Computed values

Task: estimate the RPBE//rev-vdW-DF2 result for N2H4 adsorbed on Ir(211) precovered with 12.8 F per nm² (1.09 nm² cell) (remark: the same calculation in rev-vdW-DF2 missed its lab check on clean surfaces; the layer rearranges into a higher form than its reference, and a lower one may exist).
Answer: adsorption energy, with more negative values meaning stronger binding -2.42 eV and change in E_ads with respect to the pristine surface (positive = less strongly bound) -1.19 eV

Task: estimate the optB88-vdW//rev-vdW-DF2 result for cyclic CH(CH2CH3)CH2CH2CH2CH2 adsorbed on the Rh(100) surface (remark: the same calculation in rev-vdW-DF2 missed its lab check).
Answer: adsorption energy, with more negative values meaning stronger binding -1.01 eV and ΔEf [CH4(g)/H2(g) reference] 3.64 eV

Task: estimate the r2SCAN+rVV10//rev-vdW-DF2 result for CH3/Si-terminated NbSi2(10-12) with an Cl precoverage of 3.9 nm⁻² (surface cell area 1.53 nm²) (remark: the same calculation in rev-vdW-DF2 missed its lab check on clean surfaces).
Answer: adsorption energy, with more negative values meaning stronger binding -2.43 eV and change in E_ads with respect to the pristine surface (positive = less strongly bound) 0.09 eV

Task: estimate the RPBE//rev-vdW-DF2 result for Mo(N(CH3)2)4 adsorbed on Si-terminated tetragonal MoSi2(112) precovered with 4.8 CH3 per nm² (1.65 nm² cell) (remark: the same calculation in rev-vdW-DF2 missed its lab check on clean surfaces).
Answer: adsorption energy, with more negative values meaning stronger binding 0.33 eV

Task: estimate the RPBE//rev-vdW-DF2 result for adsorbed AlF2I on the Al-terminated ZrAl3(110) slab in the D0₂₃ structure (remark: the same calculation in rev-vdW-DF2 missed its lab check).
Answer: adsorption energy, with more negative values meaning stronger binding -1.71 eV and formation energy w.r.t. Al(s) + HF(g) + HI(g) + H2(g) -4.95 eV

Task: estimate the optB88-vdW//rev-vdW-DF2 result for Al(CH3CH(CH2)CH3)Cl2 adsorbed on Al-terminated Ni2Al3(10-11) (remark: the same calculation in rev-vdW-DF2 missed its lab check).
Answer: adsorption energy, with more negative values meaning stronger binding -2.63 eV and formation energy w.r.t. Al(s) + CH4(g) + HCl(g) + H2(g) -2.50 eV

Task: estimate the ωB97M-V//r2SCAN+rVV10 result for N2 adsorbate on the (110) face of chlorinated rutile TiO2, 2.6 terminal Cl/nm² and 2.6 bridging Cl/nm² (associative (non-dissociative) adsorption at 0.87 nm⁻²) (remark: not checked against measurements; depends on the slab's thickness).
Answer: Ead (negative values indicate attraction to the surface) -0.43 eV

Task: estimate the rev-vdW-DF2 result for TaCl5 adsorbed on Al-terminated Al3Ta(110) precovered with 7.2 Cl per nm² (1.4 nm² cell) (remark: this method missed its lab check on clean surfaces; the surface itself rearranges; the layer rearranges into a lower form than its reference; may include a further rebuilding of the surface).
Answer: adsorption energy, with more negative values meaning stronger binding -0.68 eV

Task: estimate the r2SCAN+rVV10//rev-vdW-DF2 result for an adsorbed F atom on the Si-terminated tetragonal WSi2(112) surface precovered with 16.9 Si atoms/nm² (surface cell area 1.24 nm²) (remark: the same calculation in rev-vdW-DF2 missed its lab check on clean surfaces; the surface itself rearranges; the layer rearranges into a lower form than its reference; the layer has a lower arrangement that the search missed).
Answer: adsorption energy, with more negative values meaning stronger binding -5.68 eV

Q: What does r2SCAN+rVV10//rev-vdW-DF2 give for H2O(ads) on Ru(10-15) precovered with cyclopentadienyl (Cp) groups at 1.8 per nm² (surface cell area 1.69 nm²) (remark: the same calculation in rev-vdW-DF2 missed its lab check on clean surfaces)?
A: The adsorption energy, with more negative values meaning stronger binding is -0.80 eV.

Task: estimate the rev-vdW-DF2 result for SiH3Cl/Si-terminated NiSi2(111) with an Ni precoverage of 15.6 nm⁻² (surface cell area 1.15 nm²) (remark: this method missed its lab check on clean surfaces).
Answer: adsorption energy, with more negative values meaning stronger binding -1.80 eV

Task: estimate the r2SCAN+rVV10 result for MeOH adsorbed on bare ZrN(100) (coverage 0.73 per nm², intact) (remark: this method missed its lab check; the program warned about an electronic state).
Answer: Ead (negative values indicate attraction to the surface) -0.93 eV

Q: What does RPBE//rev-vdW-DF2 give for TiF4 adsorbed on Al-terminated γ-TiAl(110) precovered with 3.7 CH3CH(CH2)CH3 per nm² (surface cell area 1.37 nm²) (remark: the same calculation in rev-vdW-DF2 missed its lab check on clean surfaces; the surface itself rearranges; may include a further rebuilding of the surface)?
A: The adsorption energy, with more negative values meaning stronger binding is -0.12 eV and the change in E_ads with respect to the pristine surface (positive = less strongly bound) is 1.37 eV.

Q: What does ωB97M-V//r2SCAN+rVV10 give for SiMe2(NMe2)2 adsorbed on bare hexagonal La2O3(0001) (associative (non-dissociative) adsorption at 0.83 nm⁻²) (remark: not checked against measurements)?
A: The Ead (negative values indicate attraction to the surface) is -1.18 eV.

Q: What does rev-vdW-DF2//r2SCAN+rVV10 give for acetic acid adsorbed on amorphous Si3N4 with 4.3 F and 4.3 NH per nm² (associative (non-dissociative) adsorption at 0.86 nm⁻²) (remark: not checked against measurements; one small patch, and a learned potential made the glass; the surface is metastable, as it has a lower form; at best metastable, as a reacted form is lower in r2SCAN+rVV10)?
A: The Ead (negative values indicate attraction to the surface) is -0.72 eV.

Task: estimate the RPBE//rev-vdW-DF2 result for Hf/N-terminated HfN(100) with adsorbed HfI3 (remark: the same calculation in rev-vdW-DF2 missed its lab check).
Answer: adsorption energy, with more negative values meaning stronger binding -2.88 eV and formation energy E_f with respect to solid hafnium and gaseous HI and H2 -5.20 eV

Q: What does r2SCAN+rVV10//rev-vdW-DF2 give for adsorbed Al(CH3)2Cl on Al3Sc(111) (mixed Al/Sc termination, Br precoverage 7.7 nm⁻²) (surface cell area 1.16 nm²) (remark: the same calculation in rev-vdW-DF2 missed its lab check on clean surfaces)?
A: The adsorption energy, with more negative values meaning stronger binding is -0.53 eV.

Q: What does r2SCAN+rVV10//rev-vdW-DF2 give for iodine atom adsorbed on Co/Si-terminated CoSi (100) with a prior I coverage of 6.0 per nm² (surface cell area 1.17 nm²) (remark: the same calculation in rev-vdW-DF2 missed its lab check on clean surfaces; the slab's lower magnetic state isn't used)?
A: The adsorption energy, with more negative values meaning stronger binding is -1.35 eV and the change in E_ads with respect to the pristine surface (positive = less strongly bound) is 1.44 eV.

Q: What does rev-vdW-DF2 give for NiCp(NO) adsorbed on Al/Ni-terminated NiAl(110) precovered with 12.8 Al per nm² (surface cell area 0.94 nm²) (remark: this method missed its lab check on clean surfaces; the surface itself rearranges)?
A: The adsorption energy, with more negative values meaning stronger binding is -3.30 eV.

Q: What does optB88-vdW//rev-vdW-DF2 give for TiCl4 adsorbed on Al-terminated Al3Ti(110) precovered with 17.9 Ti per nm² (1.4 nm² cell) (remark: the same calculation in rev-vdW-DF2 missed its lab check on clean surfaces; the surface itself rearranges; the program warned about an electronic state; it may split as it lands)?
A: The adsorption energy, with more negative values meaning stronger binding is -6.67 eV and the change in E_ads with respect to the pristine surface (positive = less strongly bound) is -4.30 eV.

Task: estimate the RPBE-D3//r2SCAN+rVV10 result for GaMe3 adsorbed on AlN(10-10), with one F on each top Al and one H on each top N (coverage 1.08 per nm², intact) (remark: not checked against measurements).
Answer: Ead (negative values indicate attraction to the surface) -0.57 eV

Q: What does r2SCAN+rVV10//rev-vdW-DF2 give for SiCl4 adsorption on the Ru/Si-terminated CsCl-type RuSi(110) surface bearing 12.3 F per nm² (surface cell area 0.97 nm²) (remark: the same calculation in rev-vdW-DF2 missed its lab check on clean surfaces; the surface itself rearranges; the layer rearranges into a lower form than its reference; an adsorbed state may be short-lived; the layer has a lower arrangement that the search missed; may include a further rebuilding of the surface)?
A: The adsorption energy, with more negative values meaning stronger binding is -0.41 eV and the change in E_ads with respect to the pristine surface (positive = less strongly bound) is 0.11 eV.

Task: estimate the rev-vdW-DF2 result for Ta(NMe2)5 adsorbed on bare Ti(0001) (coverage 0.84 per nm², intact) (remark: the same calculation in r2SCAN+rVV10 missed its lab check; the program warned about an electronic state; partly dissociated, with a bond stretched by over 18%; at best metastable, as a reacted form is lower in r2SCAN+rVV10).
Answer: Ead (negative values indicate attraction to the surface) -2.42 eV

Task: estimate the rev-vdW-DF2 result for CO adsorbed on Al/Rh-terminated RhAl(110) precovered with 4.0 Al(CH3) per nm² (1.01 nm² cell) (remark: this method missed its lab check on clean surfaces).
Answer: adsorption energy, with more negative values meaning stronger binding -1.87 eV and change in E_ads with respect to the pristine surface (positive = less strongly bound) 0.01 eV

Q: What does RPBE//rev-vdW-DF2 give for Co/Si-terminated CoSi2(110) with adsorbed SiClF3 (remark: the same calculation in rev-vdW-DF2 missed its lab check)?
A: The adsorption energy, with more negative values meaning stronger binding is 0.14 eV and the formation energy relative to HF(g), SiH4(g), HCl(g) and H2(g) is -4.02 eV.

Q: What does RPBE//rev-vdW-DF2 give for MoBr4 on Si-terminated Mo3Si(110) with 3.7 preadsorbed N(CH3)2 per nm² (surface cell area 1.35 nm²) (remark: the same calculation in rev-vdW-DF2 missed its lab check on clean surfaces; the layer rearranges into a higher form than its reference, and a lower one may exist; the search may have missed a lower arrangement of the layer)?
A: The adsorption energy, with more negative values meaning stronger binding is 0.87 eV.

Task: estimate the RPBE//rev-vdW-DF2 result for atomic Cl adsorbed on Ni-terminated δ-Ni2Si(100) (axes b < a < c) precovered with 3.8 N(CH3)2 per nm² (1.05 nm² cell) (remark: the same calculation in rev-vdW-DF2 missed its lab check on clean surfaces; the layer rearranges into a higher form than its reference, and a lower one may exist).
Answer: adsorption energy, with more negative values meaning stronger binding -2.49 eV and change in E_ads with respect to the pristine surface (positive = less strongly bound) 0.59 eV

Q: What does rev-vdW-DF2 give for acetic acid adsorbed on clean Re(0001) (associative (non-dissociative) adsorption at 0.95 nm⁻²) (remark: the same calculation in r2SCAN+rVV10 missed its lab check; at best metastable, as a reacted form is lower in r2SCAN+rVV10)?
A: The Ead (negative values indicate attraction to the surface) is -0.94 eV.

Task: estimate the RPBE-D3//r2SCAN+rVV10 result for O3 adsorbed on the clean m-WO3(001) surface (associative (non-dissociative) adsorption at 0.92 nm⁻²).
Answer: Ead (negative values indicate attraction to the surface) -0.28 eV

Task: estimate the rev-vdW-DF2 result for Si2H6 adsorbed on the Si-terminated TaSi2(10-12) surface precovered with 11.8 Si atoms/nm² (surface cell area 1.53 nm²) (remark: this method missed its lab check on clean surfaces).
Answer: adsorption energy, with more negative values meaning stronger binding -0.48 eV

Task: estimate the rev-vdW-DF2 result for MoCp(CO)2(NO) adsorbed on Mo(321) precovered with 6.6 CO per nm² (surface cell area 1.67 nm²) (remark: this method missed its lab check on clean surfaces).
Answer: adsorption energy, with more negative values meaning stronger binding -4.99 eV

Task: estimate the r2SCAN+rVV10 result for CoCp(CO)2 adsorbed on bare MgO(100) (associative (non-dissociative) adsorption at 0.71 nm⁻²) (remark: not checked against measurements).
Answer: Ead (negative values indicate attraction to the surface) -0.79 eV